First-principles data

Within transition-state theory on ωB97M-V//r2SCAN+rVV10 with a CCSD(T) cluster correction, the reaction N-H* + N-SiH2Cl* → (N)2SiH2* + HCl (later ligand exchange; following N-H* + SiH2Cl2 → N-SiH2Cl* + HCl; the grafted Si is bonded to one NH of the surface) on β-Si$_3$N$_4$(0001) terminated with 6.0 NH$_2$ and 6.0 NH groups per nm² (1.50 nm² cell) (remark: r2SCAN+rVV10 missed its lab check on barriers; may be largely strain; the products lie above the transition state) is found to have a log10 of the rate constant in s⁻¹ at 100 °C of -13.0, a log10 of the rate constant in s⁻¹ at 200 °C of -7.7, a log10 of the rate constant in s⁻¹ at 300 °C of -4.3 and a log10 of the rate constant in s⁻¹ at 400 °C of -1.9.
polar orthorhombic Hf$_{0.5}$Zr$_{0.5}$O$_2$ (space group Pca2_1) with 6.25% of the cations replaced by La and 6.25% by Ta (stress-free, one quasi-random Hf14Zr14La2Ta2O64 cell, uniform polarization reversal with the polar and spacer layers swapping roles) was studied in r2SCAN (remark: not checked against measurements; another path to the same state is lower), where its ferroelectric switching energy barrier equals 47.1 meV per formula unit.
An H atom (neighbours Zn at 1.69 Å (which has 3 O), Zn at 1.74 Å (4 O), In at 2.42 Å (4 O); nearest O at 2.71 and 2.74 Å) at an O vacancy holding one H (charge 0; as H on metal; the missing O was bonded to 1 In and 3 Zn; nearest metals Zn at 1.7 Å, In at 1.9 Å, Zn at 2.1 Å, Zn at 2.6 Å and Zn at 3.5 Å) in amorphous multicomponent oxide with In, Ga and Zn cations in a mole ratio of 1:1:2 was studied in LAK on r2SCAN geometries (remark: not checked against measurements; a learned potential made the glass; it may ionize in a larger cell; this form is never the stable one in HSE06), where its isotropic ¹H HFCC equals 107 MHz, its ¹H hyperfine interaction along the principal axis of weakest coupling equals 102 MHz, its ¹H hyperfine coupling tensor principal component (intermediate in magnitude) equals 104 MHz and its ¹H A-tensor principal value (largest by absolute value) equals 115 MHz.
Within ωB97X-D3(BJ), the reactant complex of the gas-phase reaction HfCpCl3 + HOSiH2OSiH2OH → Hf(OSiH2OSiH2OH)CpCl2 + HCl (singlet; second reactant: a molecular model of a pair of neighbouring silanols; surface modeled: silica) is found to have an entropy with respect to the infinitely separated reactants (298 K, 1 bar) of -234.1 J/(mol K), a length of the additional Hf-O bond between the two reactants of 2.34 Å, a Hf–O Mayer BO (additional inter-reactant bond) of 0.34 and an overall charge on the first reactant's atoms by Hirshfeld (stockholder) partitioning of -0.21 e.
Re at the Mo/β-Si$_3$N$_4$ coincidence phase boundary, (110) plane of Mo against (0001) plane of β-Si$_3$N$_4$ (one solute atom per 1.05 nm², matched at 15:2 surface cells, rotated by 19.5°, Si3N4 strained by 3.6% and 1.5%) was studied in r2SCAN (remark: this method missed its lab check; an idealized interface, with no sites tried inside the Si3N4; the fracture surfaces are metastable; may not be fully relaxed; includes a transfer of charge that parted faces wouldn't have), where its solute-induced change in the work of separation per solute atom in the Rice-Wang model, solute on the Si$_3$N$_4$ side after fracture (negative = embrittling) equals 1.58 eV and its shift in the work of separation per unit interface area due to segregation, for cleavage leaving the solute on Si$_3$N$_4$ equals 0.24 J/m².
the In_4 cluster on α-Al$_2$O$_3$(0001) hydroxylated with 15.3 bridging OH per nm² (unreacted with the surface) was studied in rev-vdW-DF2 (remark: the same calculation in r2SCAN+rVV10 missed its lab check), where its energy of the heaped or upright form less the flat-lying form equals 0.42 eV.
the gas-phase dissociative ionization e⁻ + TiCl4(SMe2) → TiCl3(SMe2) + Cl⁺ + 2 e⁻ was studied in r2SCAN-D4//ωB97X-D3(BJ) (remark: not checked against measurements), where its thermochemical threshold at 0 K equals 16.63 eV.
Within B3LYP-D4/C-PCM, the second TS of F⁻-induced Ga–O bond scission in aqueous GaF$_2$(H$_2$O)-OGa(OH)$_2$(H$_2$O) (a molecular model of Ga$_2$O$_3$) (3 further explicit waters, etchant at 1 mol/L, a path on which the metal first binds the new group; at this point: Ga-O breaks) is found to have a r(Ga–O_leaving) of 2.913 Å and a magnitude of the imaginary wavenumber of 85 cm⁻¹.
Within ωB97M-V//ωB97X-D3(BJ), the gas-phase dissociative ionization e⁻ + FeF2(CO) → FeF(CO)⁺ + F + 2 e⁻ (remark: not checked against measurements) is found to have a thermochemical threshold at 0 K of 12.82 eV.
The reaction Ru(tmm)(CO)3 → C7H5O3Ru* + H* (by C-H scission, and then H2O leaves to the gas; Ru(tmm)(CO)3 = tricarbonyl(trimethylenemethane)ruthenium) at a full inhibitor layer of acetic acid (bound by AcOH + OH* → C2H3O2* + H2O; 5.7 per nm²), less one molecule per cell, on wurtzite CoO(0001) with 5.7 bridging OH per nm² (a model of native cobalt oxide) (1.40 nm² cell) was studied in r2SCAN+rVV10 (remark: not checked against measurements; from a constrained structure, not a true saddle; the highest top is that of the by-product's leaving; the true top may be higher), where its E$_{TS}$ − E(separated reactants) equals 1.30 eV, its activation energy E$_a$ referenced to the adsorbed state equals 2.02 eV and its energy of an earlier top, at which the bonds change (relative to the separated reactants) equals 0.40 eV.
Within r2SCAN+rVV10, multilayer WS$_2$ with 4 layers ordered AbA, BcB, AbA, BaB from the bottom up (sites lettered from the bottom, anions in capitals) (remark: not checked against measurements) is found to have an atom-averaged electrostatic potential of layer 2 minus that of layer 1 (counting from the bottom) of -46.2 mV, a transferred electron density Δn from layer 1 (lower) to layer 2 (upper) of 1.63 ×10¹² cm⁻², an atom-averaged electrostatic potential of layer 3 minus that of layer 2 (counting from the bottom) of 54.1 mV, a transferred electron density Δn from layer 2 (lower) to layer 3 (upper) of -1.70 ×10¹² cm⁻², an atom-averaged electrostatic potential of layer 4 minus that of layer 3 (counting from the bottom) of -7.1 mV and a transferred electron density Δn from layer 3 (lower) to layer 4 (upper) of 0.10 ×10¹² cm⁻².
Within PBEsol + Boltzmann transport with electron-phonon scattering, cesium (Im$\bar{3}$m) is found to have a resistivity due to electron-phonon scattering at 295 K of 29.7 micro-ohm cm and an electron mean free path at 295 K, ρλ/ρ$_{ph}$ of 9.65 nm.
Within rev-vdW-DF2//r2SCAN+rVV10, the reaction La(hfac)2* + Cl* → La vacancy + LaCl(hfac)2(g) at a top La atom (originally bonded to 8 Cl) on LaCl$_3$(10$\bar{1}$0) surface (1.96 nm² cell) (remark: not checked against measurements) is found to have an energy change on desorption of the etch product of 3.81 eV.
Within ωB97M-V/SMD//B3LYP-D4 with no outer waters, [Zn(CH$_3$O$_3$S)(H$_2$O)$_5$]+ (solvent: water) (octahedral, singlet, ligand bound by 1 sulfuryl O; ligand, in any protonation state: methanesulfonate) is found to have an IAO partial charge of Zn of 1.57 e, an intrinsic atomic orbital charge on the methanesulfonate ligand of -0.81 e, an IAO charge per coordinated H2O (avg.) of 0.05 e and a most positive IAO partial charge among the hydrogen atoms of 0.436 e.
Within HSE06 on r2SCAN+rVV10 geometries, the polar Pca2₁ phase of Hf$_{0.5}$Zr$_{0.5}$O$_2$ with 12.5 cat.% Yb and compensating vacancies on 3.12% of O sites (stress-free, one quasi-random Hf14Zr14Yb4O62 cell, lowest unconstrained path found for polarization reversal in 32 formula units) (remark: not checked against measurements) is found to have a ferroelectric switching energy barrier of 35.8 meV per formula unit.
Within HSE06-D3(BJ)//r2SCAN+rVV10 with a CCSD(T) cluster correction, the reaction SiH2Cl2(g) → SiHCl2* + H* (dissociative adsorption) at two bonded surface atoms (bare Si and bare Si) on otherwise H-passivated Si(110) surface (1.25 nm² cell) (remark: not checked against measurements) is found to have an adsorption energy before reaction (negative if bound) of -0.40 eV and a product energy referenced to the separated reactants of -2.49 eV.
a free-standing (110) film of 3 cation layers cut from zinc blende (F-43m) ZnO (indexed on a 4.5 × 4.5 × 4.5 Å cell, bare) was studied in r2SCAN+rVV10 (remark: not checked against measurements), where its CN_eff (cation layer 1 from the surface, two-face average) equals 2.9 and its CN_eff (cation layer 2 from the surface, two-face average) equals 4.0.
A Ga atom (bonded to 4 O at 1.83 to 1.89 Å) in amorphous multicomponent oxide with In, Ga and Zn cations in a mole ratio of 2:1:1 (defect-free, quenched sample 5) was studied in LAK on r2SCAN geometries (remark: such values missed their lab check; a learned potential made the glass), where its C_Q(⁷¹Ga) equals -16.8 MHz.
B1 titanium carbide was studied in r2SCAN (remark: not checked against measurements), where its ballistic-limit conductance per cross-sectional area, current crossing the (001) plane equals 0.303 ×10¹⁵ S/m², its ballistic-limit conductance per cross-sectional area, current crossing the (110) plane equals 0.320 ×10¹⁵ S/m², its ballistic-limit conductance per cross-sectional area, current crossing the (111) plane equals 0.333 ×10¹⁵ S/m² and its direction-averaged specific Sharvin conductance equals 0.322 ×10¹⁵ S/m².
Within r2SCAN-D4//PBE0-D3(BJ), the gas-phase reaction SiMe2Cl2 + NH3 → SiMeCl2(NH2) + CH4 is found to have an enthalpy of reaction at 298 K of -59.7 kJ/mol.
the reaction HCl* → Cl* + H* on Rh(111) precovered with 4.0 Cl per nm² (1.01 nm² cell) was studied in rev-vdW-DF2 (remark: not checked against measurements; an adsorbed state may be short-lived), where its surface reaction energy ΔE, each adsorbate in its own cell equals -1.01 eV.
A surface Ru atom (bonded to H and 9 Ru, and to C of the adsorbate; level with the adsorbate-free surface's top heavy atom; one of 3 alike) beside reacted RuCp2 (split into C10H9Ru (on Ru) and H (on Ru)) on pristine ruthenium (0001) substrate (coverage 0.99 per nm²) was studied in PBEsol ΔSCF on r2SCAN+rVV10 geometries (remark: its lab check passed, but had no case like this; other products may be lower), where its Ru 3d5/2 BE (vs. E$_F$, one-point calibration to experiment) equals 279.81 eV and its XPS chemical shift of Ru 3d5/2 from the substrate component equals -0.18 eV.
Within r2SCAN, O-vacancy defect near the interface of an amorphous HfO$_2$ film on amorphous In$_3$GaZn$_2$O$_8$ (2.5 Å into the amorphous In3GaZn2O8 from interface 1, at a site bonded to 3 In + 1 Zn) (remark: one site in one model; one charge is only metastable; the glass itself may hold the carrier; a lower structure may be missing; the same calculation in HSE06 missed its lab check) is found to have a (+2/+1) charge transition level above the a-In$_3$GaZn$_2$O$_8$ VBM of 1.53 eV and a (+2/0) charge transition level above the a-In$_3$GaZn$_2$O$_8$ VBM of 1.41 eV.
The Pd$_{\mathrm{Si}}$ defect in α-quartz silica (P3$_2$21) (net spin 1 μB at charge +1 and 2 μB at charge 0) was studied in r2SCAN (remark: the spin is unsure; a lower state was found), where its mass-weighted displacement ΔQ between charge states +1 and 0 equals 3.26 amu^½ Å and its largest single-atom relaxation between charge states +1 and 0 equals 0.29 Å.
Mo(C6H6)2 adsorbed on Cu$_2$O(100) with a bridging OH density of 5.6 nm⁻², as a model of the native oxide on Cu (1.43 nm² cell) was studied in r2SCAN+rVV10 (remark: not checked against measurements; a structure isn't fully relaxed), where its non-dissociative adsorption energy (negative if bound) equals -0.98 eV.
Within TASK, a stack of Al2O3 on In-terminated InAs(001) (interface 2, the lower cation-terminated (001) face of InAs against Al2O3) (remark: one small model of the interface; the same calculation in HSE06 missed its lab check) is found to have a VBO, InAs relative to a-Al$_2$O$_3$, E$_v$(InAs) − E$_v$(a-Al$_2$O$_3$) of 1.36 eV and a ΔE$_C$ = E$_C$(a-Al$_2$O$_3$) − E$_C$(InAs) of 4.18 eV.
Within r2SCAN, Sb_Si at the CoSi$_2$(111)/3C-SiC(111) coincidence interface with Si termination on both sides (one solute atom per 1.10 nm², matched at 9:13 surface cells, rotated by 13.9°, SiC strained by 1.5% and 1.5%) (remark: not checked against measurements; an idealized interface, with no sites tried inside the SiC; includes a transfer of charge that parted faces wouldn't have) is found to have a FS segregation energy on the SiC side of the fracture with respect to substitutional solute in bulk CoSi$_2$ (negative favors segregation) of -2.31 eV.
Within scalar-relativistic r2SCAN, the Rb–Ba pair (neutral atoms, isolated) (lowest electronic state found, positive if the Ba end is positive) is found to have a permanent dipole moment (PDM) at R = 3.75 Å of -3.68 D and a permanent dipole moment (PDM) at R = 4 Å of -1.53 D.
A C atom (bonded to 3 H and O) of intact adsorbed MeOH on clean, distorted cubic TaN(100) surface (coverage 0.65 per nm²) was studied in PBEsol ΔSCF on r2SCAN+rVV10 geometries (remark: its lab check passed, but had no case like this; the thin slab distorts; the surface is metastable, as it has a lower form; the slab is probably too thin, so it may be 0.4 eV off), where its C 1s BE (vs. E$_F$, one-point calibration to experiment) equals 287.47 eV.
Within r2SCAN-D4//ωB97X-D3(BJ), the gas-phase dissociative electron attachment e⁻ + SiF3(SH) → SiF3 + SH⁻ (remark: not checked against measurements) is found to have a thermochemical threshold at 0 K of 1.77 eV.
cleavage of SiH$_3$SiH$_2$SiH$_2$* into SiH$_3$SiH$_2$* and SiH$_2$* on δ-Ni$_2$Si(100) terminated by Ni (axis convention b < a < c) was studied in harmonic transition-state theory on rev-vdW-DF2 (remark: this method missed its lab check on barriers; a bond is so stretched that an adsorbate may be little more than its pieces; only an estimate, as no saddle converged), where its common logarithm of the rate constant of the back reaction in s⁻¹ per site, at 300 °C and unit coverages equals 6.0.
Within PBE0-D3(BJ), the gas-phase reaction SnH3(OH) → SnH2 + H2O is found to have an imaginary frequency of the transition state (absolute value) of 1386 cm⁻¹, a r‡(Sn···H), breaking of 1.765 Å, a r‡(Sn···O), breaking of 2.169 Å and a TS O-H bond distance (bond being made) of 1.483 Å.